Computed values

Crystal & Symmetry & System & Theory & Remark & Result \\
\hline
Al$_{2}$O$_{3}$/In$_{0.5}$Ga$_{0.5}$As(110) & - & O atom (bonded to 3 Al at 1.75 to 1.80 Å; 5.2 Å into the amorphous Al2O3 from the interface) in a stack & HSE06 ΔSCF & atoms' shifts narrowly missed their lab check; one small model of the interface; the alloy is an ordered stand-in & ΔE$_{B}$(O 1s) referenced to the average line position inside the a-Al$_{2}$O$_{3}$ layer -0.69 eV \\
silanol-terminated SiO$_{2}$ (α-cristobalite, (101) face) with 4.9 single ≡Si–OH sites per nm² & - & O atom (in a molecule with no bond to the surface; bonded to P; accepting 2 H bonds from O) of intact adsorbed BuPO3H2, adsorption density 0.61 nm⁻² & HSE06 ΔSCF on r²SCAN+rVV10 geometries & not checked against measurements & core-level O 1s binding-energy shift (relative to O bonded to P in gaseous BuPO3H2) 0.18 eV \\
low-density amorphous InGaZnO$_{4}$ (4.75 g/cm³) & - & O atom (neighbours Ga at 1.84 Å (which has 4 O), Ga at 1.90 Å (4 O), In at 2.11 Å (4 O); 2.3 Å from the defect) at an O vacancy (charge +2; the missing O was bonded to 1 In and 2 Ga; nearest metals In at 2.5 Å, Ga at 2.6 Å, Ga at 2.8 Å, Zn at 3.3 Å and Zn at 3.3 Å) & LAK ΔSCF on r²SCAN geometries & not checked against measurements; a learned potential made the glass; without the cell's charged background, about 0.2 eV higher per unit of positive charge & oxygen 1s core-level binding energy minus its mean value in the film without defects 0.79 eV \\
amorphous In-Ga-Zn oxide (In:Ga:Zn = 2:3:1) & - & O atom (of a hydroxyl; neighbours Ga at 2.00 Å (which has 4 O), In at 2.28 Å (5 O), Zn at 2.37 Å (5 O); H at 0.974 Å; 0.97 Å from the defect) at interstitial H (charge +1; as a hydroxyl; nearest metals Ga at 2.4 Å, Zn at 2.8 Å, In at 2.8 Å, In at 3.4 Å and In at 3.5 Å) & HSE06 ΔSCF on r²SCAN geometries & a learned potential made the glass; without the cell's charged background, about 0.2 eV higher per unit of positive charge & oxygen 1s core-level binding energy minus its mean value in the film without defects 2.13 eV \\
amorphous In-Ga-Zn oxide (In:Ga:Zn = 2:1:2) & - & O atom (neighbours Zn at 1.95 Å (which has 4 O), Zn at 1.97 Å (5 O), Zn at 1.98 Å (3 O), In at 2.21 Å (4 O); 2.68 Å from the defect) at interstitial H (charge -1; as H on metal; nearest metals Zn at 1.6 Å, In at 2.0 Å, Zn at 2.8 Å, Zn at 3.5 Å and Zn at 3.6 Å) & r²SCAN ΔSCF & not checked against measurements; a learned potential made the glass; usually not the lowest form at this charge; without the cell's charged background, about 0.2 eV higher per unit of positive charge & oxygen 1s core-level binding energy minus its mean value in the film without defects -0.72 eV \\
hydroxylated (0001) surface of α-Al$_{2}$O$_{3}$ with a bridging OH density of 15.3 nm⁻² & - & O atom (bonded to W) of intact adsorbed WOF4, adsorption density 0.73 nm⁻² & HSE06 ΔSCF on r²SCAN+rVV10 geometries & not checked against measurements; less sure, as electrons probably drifted into a level that the hole pulls down & E$_{B}$(O 1s) − E$_{B}$(O 1s, O bonded to W in WOF$_{4}$ gas) -2.94 eV \\
monoclinic HfO$_{2}$(010) sandwiched between TiN(001) electrodes & - & O atom (bonded to 3 Hf at 2.06 to 2.25 Å and 1 La at 2.38 Å; bonded to the added La; 4.4 Å into the monoclinic HfO2(010) from the electrode's outer plane) at La on Hf's site (2.8 Å into the monoclinic HfO2(010) from the electrode's outer plane) in a stack & r²SCAN ΔSCF & atoms' shifts narrowly missed their lab check; one small model of the interface; the stack has a lower, rebuilt form & E$_{B}$(O 1s, with defect) − E$_{B}$(O 1s, same atom without defect) -0.38 eV \\
orthorhombic Hf0.5Zr0.5O2(100) on amorphous Al2O3 & - & O atom (bonded to 1 Al at 1.75 Å, 1 Zr at 2.12 Å and 1 Hf at 2.13 Å; at the interface) in a stack & r²SCAN ΔSCF on HSE06 geometries & atoms' shifts narrowly missed their lab check; one small model of the interface; the alloy is an ordered stand-in & O 1s core-level shift relative to the mean binding energy inside orthorhombic Hf$_{0.5}$Zr$_{0.5}$O$_{2}$ -0.04 eV \\
Ti$_{3}$AlC(001)/m-HfO$_{2}$(001)/Ti$_{3}$AlC(001) MIM structure & - & O atom (bonded to 3 Hf at 2.04 to 2.21 Å; 3.1 Å from the defect's centre; 4.3 Å into the monoclinic HfO2(001) from the electrode's outer plane) at Al on Hf's site (2.8 Å into the monoclinic HfO2(001) from the electrode's outer plane) in a stack & PBEsol ΔSCF on r²SCAN geometries & atoms' shifts narrowly missed their lab check; one small model of the interface; the stack's own moments are left out; the shift's zero is unsure by a few tenths of an eV & ΔE$_{B}$(O 1s) with respect to the mean E$_{B}$ 3 to 5.5 Å from the metal in monoclinic HfO$_{2}$(001) without the defect -0.41 eV; initial-state contribution to the O 1s core-level shift relative to the average line 3 to 5.5 Å from the metal in defect-free monoclinic HfO$_{2}$(001) -0.43 eV; final-state part of the O 1s CLS vs. the mean line in pristine m-HfO$_{2}$(001) at 3–5.5 Å from the metal 0.02 eV \\
HfO$_{2}$/InAs(001) stack (In-terminated substrate) & - & O atom (bonded to 2 Hf at 1.95 to 1.96 Å with an angle of 132°; 1.3 Å into the amorphous HfO2 from the interface) in a stack & HSE06 ΔSCF & atoms' shifts narrowly missed their lab check; one small model of the interface & ΔE$_{B}$(O 1s) referenced to the average line position inside the a-HfO$_{2}$ layer -0.61 eV \\
amorphous In-Ga oxide (In:Ga = 1:5) & - & O atom (of a hydroxyl; neighbours Ga at 1.89 Å (which has 4 O), Ga at 2.00 Å (5 O); H at 0.967 Å; 0.97 Å from the defect) at interstitial H (charge +1; as a hydroxyl; nearest metals Ga at 2.5 Å, Ga at 2.5 Å, Ga at 2.7 Å, Ga at 2.8 Å and Ga at 3.1 Å) & r²SCAN ΔSCF & a learned potential made the glass; without the cell's charged background, about 0.2 eV higher per unit of positive charge & oxygen 1s core-level binding energy minus its mean value in the film without defects 1.70 eV \\
amorphous SiO$_{2}$ on an amorphous InGaZnO$_{4}$ substrate & - & O atom (bonded to 1 Si at 1.60 Å and 1 In at 2.07 Å with an angle of 131°; 5.4 Å from the defect's centre; 0.1 Å into the amorphous InGaZnO4 from the interface) at an O vacancy with added N (charge -1; 0.9 Å into the amorphous InGaZnO4 from the interface) in a stack & HSE06 ΔSCF & atoms' shifts narrowly missed their lab check; one small model of the interface & oxygen 1s binding energy minus its average over the interior of the amorphous InGaZnO$_{4}$ lacking the defect -0.18 eV \\
film of HfO$_{2}$ on SiO$_{2}$-covered Si(001) & - & O atom (bonded to 1 Si at 1.64 Å and 1 Hf at 1.96 Å with an angle of 128°; 2.0 Å into the amorphous SiO2 from the SiO2/HfO2 interface nearest the channel's upper face) in a stack & HSE06 ΔSCF & atoms' shifts narrowly missed their lab check; one small model of the interface & shift in oxygen 1s binding energy from the average for atoms inside the amorphous SiO$_{2}$ layer atop the channel -0.65 eV \\
a-InZnO (In:Zn = 2:1) & - & O atom (neighbours Zn at 1.96 Å (which has 4 O), In at 2.16 Å (5 O), In at 2.31 Å (5 O), In at 2.38 Å (6 O); 2.37 Å from the defect) at an O vacancy (charge +2; the missing O was bonded to 4 In; nearest metals In at 2.0 Å, In at 2.1 Å, In at 2.3 Å, In at 2.6 Å and In at 3.4 Å) & HSE06 ΔSCF on r²SCAN geometries & not checked against measurements; a learned potential made the glass; without the cell's charged background, about 0.2 eV higher per unit of positive charge & oxygen 1s core-level binding energy minus its mean value in the film without defects 0.04 eV \\
SiO2 on Si(001) (model 2) & - & O atom (bonded to 2 Si at 1.64 Å with an angle of 158°; 3.9 Å from the defect's centre; 2.5 Å into the amorphous SiO2 from the interface) at a regular Si-Si bond with added H and OH (charge 0; 0.6 Å into the Si from the interface) in a stack & PBEsol ΔSCF on HSE06 geometries & atoms' shifts narrowly missed their lab check; one small model of the interface & E$_{B}$(O 1s, with defect) − E$_{B}$(O 1s, same atom without defect) 0.30 eV; initial-state contribution to the O 1s core-level shift relative to the same atom without the defect 0.50 eV; final-state contribution to the O 1s core-level shift relative to the same atom without the defect -0.20 eV \\
Al2O3/SiO2 on Si(001) & - & O atom (bonded to 1 Si at 1.59 Å and 1 Al at 1.71 Å with an angle of 114°; 2.2 Å into the amorphous SiO2 from the SiO2/Al2O3 interface nearest the channel's lower face) in a stack & r²SCAN ΔSCF on HSE06 geometries & atoms' shifts narrowly missed their lab check; one small model of the interface & shift in oxygen 1s binding energy from the average for atoms inside the amorphous SiO$_{2}$ layer atop the channel -1.31 eV \\
monoclinic HfO2 & P21/c & F on O's site, charge -1, on the O site with 3 Hf at 2.04 to 2.14 Å, atom: O with 3 Hf at 2.02 to 2.12 Å, 2.7 Å from the defect & r²SCAN ΔSCF & such values missed their lab check & O 1s XPS chemical shift vs. the equivalent site in the defect-free crystal -0.45 eV; O 1s core-level binding energy shift relative to the average over O sites in the perfect crystal -0.70 eV; O 1s initial-state CLS vs. the equivalent site in defect-free bulk -0.28 eV; final-state term of the O 1s CLS (referenced to the equivalent site in the defect-free bulk) -0.17 eV \\
a-GaZnO (Ga:Zn = 1:2) & - & O atom (neighbours Ga at 1.83 Å (which has 4 O), Zn at 1.90 Å (3 O), Zn at 2.01 Å (4 O); 2.82 Å from the defect) at an O vacancy (charge 0; the missing O was bonded to 1 Ga and 3 Zn; nearest metals Zn at 1.5 Å, Ga at 1.7 Å, Zn at 2.0 Å, Zn at 3.1 Å and Zn at 3.2 Å) & HSE06 ΔSCF on r²SCAN geometries & not checked against measurements; a learned potential made the glass & oxygen 1s core-level binding energy minus its mean value in the film without defects -0.97 eV \\
SiO$_{2}$/Si$_{3}$N$_{4}$ stack & - & O atom (bonded to 2 Si at 1.67 to 1.68 Å and 1 Na at 2.56 Å; bonded to the added Na; 4.1 Å into the amorphous SiO2 from the interface) at interstitial Na (charge +1; 2.9 Å into the amorphous SiO2 from the interface) in a stack & HSE06 ΔSCF & atoms' shifts narrowly missed their lab check; one small model of the interface & E$_{B}$(O 1s, with defect) − E$_{B}$(O 1s, same atom without defect) 1.06 eV \\
In-Ga-Zn oxide (amorphous, 2:1:1 metal atomic ratio) & - & O atom (neighbours Ga at 1.86 Å (which has 4 O), Ga at 1.94 Å (5 O), Ga at 2.13 Å (5 O), Zn at 2.17 Å (5 O); 3.79 Å from the defect) at an O vacancy holding one H (charge +1; as H on metal; the missing O was bonded to 1 In, 1 Ga and 2 Zn; nearest metals In at 1.9 Å, Zn at 2.0 Å, Zn at 2.1 Å, Ga at 2.2 Å and Ga at 3.6 Å) & LAK ΔSCF on r²SCAN geometries & not checked against measurements; a learned potential made the glass; without the cell's charged background, about 0.2 eV higher per unit of positive charge & oxygen 1s core-level binding energy minus its mean value in the film without defects 0.32 eV \\
β-Ga$_{2}$O$_{3}$($\bar{2}$01) capped with amorphous Al$_{2}$O$_{3}$ & - & O atom (bonded to 3 Al at 1.78 to 1.84 Å; 4.6 Å from the defect's centre; 3.6 Å into the amorphous Al2O3 from the interface) at an O vacancy (charge +2; 5.4 Å into the amorphous Al2O3 from the interface) in a stack & PBEsol ΔSCF on HSE06 geometries & atoms' shifts narrowly missed their lab check; one small model of the interface; the glass has partly ordered; includes a wider rearrangement of the stack; atoms move off their sites & E$_{B}$(O 1s, with defect) − E$_{B}$(O 1s, same atom without defect) 1.30 eV; initial-state contribution to the O 1s core-level shift relative to the same atom without the defect 1.24 eV; final-state contribution to the O 1s core-level shift relative to the same atom without the defect 0.06 eV \\
In-Ga-Zn oxide (amorphous, 1:1:4 metal atomic ratio) & - & O atom (neighbours Ga at 1.87 Å (which has 4 O), Zn at 1.92 Å (4 O), Zn at 2.05 Å (4 O), In at 2.27 Å (6 O); 3.22 Å from the defect) at interstitial H (charge -1; as H on metal; nearest metals Ga at 1.5 Å, In at 2.3 Å, Zn at 2.5 Å, Zn at 2.5 Å and Zn at 3.1 Å) & LAK ΔSCF on r²SCAN geometries & not checked against measurements; a learned potential made the glass; usually not the lowest form at this charge; includes a lasting rearrangement of the glass; without the cell's charged background, about 0.2 eV higher per unit of positive charge & oxygen 1s core-level binding energy minus its mean value in the film without defects 0.46 eV \\
SiO$_{2}$/Al$_{0.25}$Ga$_{0.75}$N (polar faces) & - & O atom (bonded to 2 Si at 1.61 to 1.62 Å with an angle of 130°; 6.2 Å into the amorphous SiO2 from the interface at the N face (000-1) of Al0.25Ga0.75N) in a stack & r²SCAN ΔSCF on HSE06 geometries & atoms' shifts narrowly missed their lab check; one small model of the interface & ΔE$_{B}$(O 1s) referenced to the average line position inside the a-SiO$_{2}$ layer -0.03 eV \\
amorphous ZrO$_{2}$ on an amorphous Al$_{2}$O$_{3}$ substrate & - & O atom (bonded to 3 Zr at 2.05 to 2.17 Å; 2.3 Å from the defect's centre; 0.8 Å into the amorphous ZrO2 from the interface) at interstitial H (charge -1; 0.1 Å into the amorphous Al2O3 from the interface) in a stack & PBEsol ΔSCF on HSE06 geometries & atoms' shifts narrowly missed their lab check; one small model of the interface & oxygen 1s binding energy minus its average over the interior of the amorphous ZrO$_{2}$ lacking the defect -0.11 eV; initial-state component of the O 1s binding-energy shift, referenced to the average peak position inside the pristine a-ZrO$_{2}$ -0.18 eV; core-hole relaxation contribution to the O 1s chemical shift vs. the defect-free a-ZrO$_{2}$ interior average 0.07 eV \\